Computed values

NbMn8Fe3 (#156) by SevenNet-0 (machine-learned potential) => elastic stiffness coefficient c44 27.67 GPa, Poisson's ratio (Hill) 0.350, longitudinal wave velocity of the polycrystalline aggregate 4.419 km s⁻¹, transverse acoustic velocity vT in polycrystalline form 2.124 km s⁻¹, θD from elastic constants 313.0 K
V2CuAl2Ga (#139) by PET-OMat-S (machine-learned potential) => elastic stiffness coefficient c44 66.75 GPa, Poisson's ratio (Hill) 0.338
Ta3Ir4Co (P4/mmm) by MACE-MPA-0 (machine-learned potential) => elastic stiffness coefficient c44 102.7 GPa, Poisson's ratio (Hill) 0.349, longitudinal wave velocity of the polycrystalline aggregate 4.635 km s⁻¹, transverse acoustic velocity vT in polycrystalline form 2.231 km s⁻¹, θD from elastic constants 300.0 K
CdGa2GeAs4 (#121) by PET-OMat-S+D3(BJ) (machine-learned potential) => elastic stiffness coefficient c44 39.04 GPa, Poisson's ratio (Hill) 0.288, longitudinal wave velocity of the polycrystalline aggregate 4.331 km s⁻¹, transverse acoustic velocity vT in polycrystalline form 2.362 km s⁻¹, θD from elastic constants 271.5 K
ZrPtAl (P-62m) by PET-OMAD-S (machine-learned potential) => elastic stiffness coefficient c44 79.42 GPa, Poisson's ratio (Hill) 0.390, longitudinal wave velocity of the polycrystalline aggregate 4.450 km s⁻¹, transverse acoustic velocity vT in polycrystalline form 1.887 km s⁻¹, θD from elastic constants 244.9 K
AgCu (#123) by EAM (force field) (remark: doubtful: it relaxed to a cell whose proportions differ from the given one's by over 8%) => elastic stiffness coefficient c44 57.58 GPa, Poisson's ratio (Hill) 0.349, longitudinal wave velocity of the polycrystalline aggregate 4.527 km s⁻¹, transverse acoustic velocity vT in polycrystalline form 2.178 km s⁻¹, θD from elastic constants 298.1 K
VPt8 (#139) by PET-OMat-S (machine-learned potential) => elastic stiffness coefficient c44 101.2 GPa, Poisson's ratio (Hill) 0.365, longitudinal wave velocity of the polycrystalline aggregate 4.153 km s⁻¹, transverse acoustic velocity vT in polycrystalline form 1.916 km s⁻¹, θD from elastic constants 259.1 K
Pt2RhCo4Ni (P4/mmm) by DFT-PBEsol => elastic stiffness coefficient c44 154.1 GPa, Poisson's ratio (Hill) 0.285, longitudinal wave velocity of the polycrystalline aggregate 5.486 km s⁻¹, transverse acoustic velocity vT in polycrystalline form 3.007 km s⁻¹, θD from elastic constants 433.8 K
Ba6Pd5O15 (#155) by SevenNet-0 (machine-learned potential) => elastic stiffness coefficient c44 24.84 GPa, Poisson's ratio (Hill) 0.338, longitudinal wave velocity of the polycrystalline aggregate 4.444 km s⁻¹, transverse acoustic velocity vT in polycrystalline form 2.201 km s⁻¹, θD from elastic constants 290.9 K
BaZn2Si (#194) by PET-MAD-S 1.6 (machine-learned potential) => elastic stiffness coefficient c44 34.19 GPa, Poisson's ratio (Hill) 0.274, longitudinal wave velocity of the polycrystalline aggregate 4.005 km s⁻¹, transverse acoustic velocity vT in polycrystalline form 2.236 km s⁻¹, θD from elastic constants 259.2 K
CaZrPI (#160) by MACE-MPA-0 (machine-learned potential) => elastic stiffness coefficient c44 23.02 GPa, Poisson's ratio (Hill) 0.256, longitudinal wave velocity of the polycrystalline aggregate 3.998 km s⁻¹, transverse acoustic velocity vT in polycrystalline form 2.290 km s⁻¹, θD from elastic constants 258.4 K
Cu6SbSn (#187) by SevenNet-l3i5 (machine-learned potential) => elastic stiffness coefficient c44 23.77 GPa, Poisson's ratio (Hill) 0.442, longitudinal wave velocity of the polycrystalline aggregate 3.688 km s⁻¹, transverse acoustic velocity vT in polycrystalline form 1.193 km s⁻¹, θD from elastic constants 165.3 K
ZrHfMoN3 (#107) by MACE-MPA-0 (machine-learned potential) => elastic stiffness coefficient c44 77.92 GPa, Poisson's ratio (Hill) 0.334, longitudinal wave velocity of the polycrystalline aggregate 6.649 km s⁻¹, transverse acoustic velocity vT in polycrystalline form 3.323 km s⁻¹, θD from elastic constants 491.5 K
PtNi4 (I4/mmm) by SevenNet-l3i5 (machine-learned potential) => elastic stiffness coefficient c44 113.0 GPa, Poisson's ratio (Hill) 0.349, longitudinal wave velocity of the polycrystalline aggregate 5.306 km s⁻¹, transverse acoustic velocity vT in polycrystalline form 2.555 km s⁻¹, θD from elastic constants 373.4 K
PtCo3Ga4 (#146) by SevenNet-l3i5 (machine-learned potential) => elastic stiffness coefficient c44 52.95 GPa, Poisson's ratio (Hill) 0.350, longitudinal wave velocity of the polycrystalline aggregate 4.655 km s⁻¹, transverse acoustic velocity vT in polycrystalline form 2.237 km s⁻¹, θD from elastic constants 316.6 K
NbCd3 (#221) by WC => elastic stiffness coefficient c44 72.25 GPa, Poisson's ratio (Hill) 0.289, longitudinal wave velocity of the polycrystalline aggregate 4.439 km s⁻¹, transverse acoustic velocity vT in polycrystalline form 2.418 km s⁻¹, θD from elastic constants 300.9 K